Computed values

crystal	system	functional	remark	initial-state part of the O 1s shift (relative to the substrate's own line) [eV]
α-cristobalite SiO2(101) with 4.9 single silanols per nm²	surface O atom (bonded to H and Si, and to Zr of the adsorbate; level with the adsorbate-free surface's top heavy atom) beside the adsorbed product of the step O-Zr(C5H5)(NMe2)2* + H → O-Zr(C5H5)(NMe2)* + HNMe2 (earlier: ZrCp(NMe2)3 binds at O-H and loses NMe2 as HNMe2), coverage 0.61 per nm²	r2SCAN ΔSCF on r2SCAN+rVV10 geometries	its lab check passed, but had no case like this; the product may have lower forms	1.24
pristine α-Al<sub>2</sub>O<sub>3</sub>(0001)	O atom (in C5HF6O2; bonded to C, and to Al of the surface; one of 2 alike) of reacted hexafluoroacetylacetone (enol) (split into C5HF6O2 (on Al) and H (on O)), adsorption density 0.73 nm⁻²	r2SCAN ΔSCF on r2SCAN+rVV10 geometries	its lab check passed, but had no case like this; other products may be lower	2.93
hexagonal La<sub>2</sub>O<sub>3</sub> with a bare (0001) surface	surface O atom (bonded to 3 La, and to Mo of the adsorbate; 0.1 Å below the adsorbate-free surface's top heavy atom) beside the adsorbed product of the step MoO2Cl2 → MoO2Cl* + Cl*, adsorption density 0.83 nm⁻²	r2SCAN ΔSCF on r2SCAN+rVV10 geometries	its lab check passed, but had no case like this; the substrate's O line converged slowly; the product may have lower forms	0.22